According to PBEsol, Be1 Na1 P1 [P4/nmm] has a volume of 15.5 Å³/atom.

At the PBEsol level, Ga1 O1 Sc3 [Pm-3m] (keeping the Sc3AlO lattice) shows a calculated band gap of 0.00 eV.